Computed values

tetragonal GeS2 (I-42d, no. 122) by r²SCAN -> conduction-band effective mass parallel to the ab plane 1.4 m0, conduction-band effective mass along c 0.78 m0
orthorhombic Zr3SnC (Cmcm, no. 63) by r²SCAN -> per-atom electron population of the occupied C(2p) states 3.3, E_F-referenced center of mass of the occupied C 2p partial DOS -3.18 eV
monoclinic C6H3ClN2O4 (P21/c, no. 14) by r2SCAN+rVV10 -> average QTAIM atomic volume of C 9.9 Å³, average QTAIM atomic volume of H 5.8 Å³, average QTAIM atomic volume of O 16.2 Å³, average QTAIM atomic volume of N 6.6 Å³, average QTAIM atomic volume of Cl 30.2 Å³
Na2CaCeF8 (I-4m2) by r²SCAN -> m_h (∥ ab) 4.5 m0, m_h* (∥ c) 2.5 m0
orthorhombic BaMnO4 (P212121, no. 19) by HSE06 -> calculated min. direct gap 1.89 eV
cubic TaMnNi4 (F-43m, no. 216) by r²SCAN -> elastic constant C11 353 GPa, elastic constant C12 149 GPa, elastic constant C44 137 GPa
Cs2Mn(SO4)F3 (P21/c) by r2SCAN+U -> per-atom electron population of the occupied Cs(5p) states 6.0, centre of gravity of the occupied Cs 5p states with respect to the top of the valence band -6.31 eV, per-atom electron population of the occupied Mn(3d) states 4.8, centre of gravity of the occupied Mn 3d states with respect to the top of the valence band -3.57 eV, per-atom electron population of the occupied S(3p) states 1.2, centre of gravity of the occupied S 3p states with respect to the top of the valence band -6.40 eV
monoclinic Sr2CrRuO6 (C2/m, no. 12) by r2SCAN+U shifted to the HSE06 gap -> index of refraction along b at a wavelength of 589 nm 3.07, principal refractive index at 589 nm (axis nearly normal to the ab plane) 3.08, refractive index at 589 nm for light polarized at 5° to a 3.09
rhombohedral Fe6Pd12Au (R-3, no. 148) by r²SCAN -> heat of formation -0.12 eV atom⁻¹
Pd9ZnSb2 (P4/mmm) by r²SCAN -> Pd-4d N(E_F) per eV per Pd atom 0.30, Zn-3d N(E_F) per eV per Zn atom 0.004, Sb-5s N(E_F) per eV per Sb atom 0.014, Sb-5p N(E_F) per eV per Sb atom 0.11
triclinic C16H24N6O22 (P-1, no. 2) by r2SCAN+rVV10 -> atomic volume 8.6 Å³ per atom
cubic BaPtP (P213, no. 198) by r²SCAN -> elastic constant C11 119 GPa, elastic constant C12 71.9 GPa, elastic constant C44 41.7 GPa